Simulation summary

SrRhAl4Si2 in #123, Ga substituting for Al (GaAl), 1 of 16 replaced / PBEsol+DMFT / largest screened d-shell local moment in the paramagnetic phase 0.031 μB / maximum equal-time d-shell moment 1.078 μB
HfNbS2Te2 in Cm / PBEsol+DMFT / largest screened d-shell local moment in the paramagnetic phase 0.259 μB / maximum equal-time d-shell moment 1.738 μB / quasi-particle mass in units of the bare band mass 1.140
Zr2NiAsP in P63/mmc, neutral Ni-on-Zr antisite, 30-atom cell / PBEsol+DMFT / largest screened d-shell local moment in the paramagnetic phase 0.096 μB / maximum equal-time d-shell moment 0.978 μB
Zr2Co12P7 in #174 / PBEsol+DMFT / largest screened d-shell local moment in the paramagnetic phase 0.398 μB / maximum equal-time d-shell moment 1.430 μB
Ni3In in Pm-3m / PBEsol+DMFT / largest screened d-shell local moment in the paramagnetic phase 0.194 μB / maximum equal-time d-shell moment 0.998 μB
rhombohedral Mn5Al8, Na substituting for Mn (NaMn) (next to 3 Al and 9 Mn), 1 of 10 replaced / PBEsol+DMFT / largest screened d-shell local moment in the paramagnetic phase 2.825 μB / maximum equal-time d-shell moment 3.142 μB
CoCrP2 in P21/m, (001) surface, 11.6 Å film / PBEsol+DMFT / largest screened d-shell local moment in the paramagnetic phase 0.740 μB / maximum equal-time d-shell moment 2.078 μB / quasi-particle mass in units of the bare band mass 1.498
Fe5Sn in #12, (010)-oriented surface, slab thickness = 8.2 Å / PBEsol+DMFT / largest screened d-shell local moment in the paramagnetic phase 2.552 μB / maximum equal-time d-shell moment 2.763 μB
Fe2Ru3CoAl6 in #38 / PBEsol+DMFT / largest screened d-shell local moment in the paramagnetic phase 1.651 μB / maximum equal-time d-shell moment 2.152 μB / quasi-particle mass in units of the bare band mass 2.335
La2FePd3As4 in #21, Li substituting for Pd (LiPd) (4-fold site), 1 of 9 replaced / PBEsol+DMFT (remark: not the ground state) / largest screened d-shell local moment in the paramagnetic phase 2.162 μB / maximum equal-time d-shell moment 2.496 μB
Rh2B in Pnnm, (001) surface, 4.7 Å film / PBEsol+DMFT / largest screened d-shell local moment in the paramagnetic phase 0.321 μB / maximum equal-time d-shell moment 1.290 μB / quasi-particle mass in units of the bare band mass 1.472
Na2FeBr4 in Cmmm, Cl substituting for Br (5-fold site), 12.5% Cl / PBEsol+DMFT / largest screened d-shell local moment in the paramagnetic phase 3.893 μB / maximum equal-time d-shell moment 3.907 μB
KLiMnCl6 in #149, neutral interstitial Cl (Cl_i), 27 atoms per supercell / PBEsol+DMFT / largest screened d-shell local moment in the paramagnetic phase 3.619 μB / maximum equal-time d-shell moment 3.773 μB
LaCo2 in #227, Al substituting for Co (AlCo), 1 of 16 replaced / PBEsol+DMFT / largest screened d-shell local moment in the paramagnetic phase 0.416 μB / maximum equal-time d-shell moment 1.505 μB
Ta4CoP in #124, (101)-oriented surface, slab thickness = 5.7 Å / PBEsol+DMFT / largest screened d-shell local moment in the paramagnetic phase 0.136 μB / maximum equal-time d-shell moment 1.456 μB / quasi-particle mass in units of the bare band mass 1.058
Pt6Ni5P in Immm, Pd substituting for Ni (site 3 of 3), 10% Pd / PBEsol+DMFT / largest screened d-shell local moment in the paramagnetic phase 0.531 μB / maximum equal-time d-shell moment 1.064 μB
CaTi2N3 in Immm / PBEsol+DMFT / largest screened d-shell local moment in the paramagnetic phase 0.103 μB / maximum equal-time d-shell moment 1.383 μB / quasi-particle mass in units of the bare band mass 1.137
TaNiSi in #189 / PBEsol+DMFT / largest screened d-shell local moment in the paramagnetic phase 0.054 μB / maximum equal-time d-shell moment 1.017 μB
Cr3Fe3GeAs2 in #189, (10-10)-oriented surface, slab thickness = 5.1 Å / PBEsol+DMFT / largest screened d-shell local moment in the paramagnetic phase 3.780 μB / maximum equal-time d-shell moment 3.961 μB
Na2MnSnO4 in #10, Fe substituting for Mn (FeMn), 1 of 4 replaced / PBEsol+DMFT / largest screened d-shell local moment in the paramagnetic phase 4.846 μB / maximum equal-time d-shell moment 4.861 μB
MnGe2 in I4/mcm, Zn substituting for Mn, 1 in 8 / PBEsol+DMFT (remark: doubtful: the result may owe much to the strain of another method's geometry) / largest screened d-shell local moment in the paramagnetic phase 2.782 μB / maximum equal-time d-shell moment 3.142 μB
Fe2CoNi4 in #139 / PBEsol+DMFT / largest screened d-shell local moment in the paramagnetic phase 2.064 μB / maximum equal-time d-shell moment 2.523 μB
Co4Ni3 in #176, (0001)-oriented surface, slab thickness = 4.0 Å / PBEsol+DMFT / largest screened d-shell local moment in the paramagnetic phase 1.223 μB / maximum equal-time d-shell moment 1.749 μB / quasi-particle mass in units of the bare band mass 3.032
CoNi2Cu in #139, (100)-oriented surface, slab thickness = 3.5 Å / PBEsol+DMFT / largest screened d-shell local moment in the paramagnetic phase 1.552 μB / maximum equal-time d-shell moment 1.815 μB / quasi-particle mass in units of the bare band mass 6.190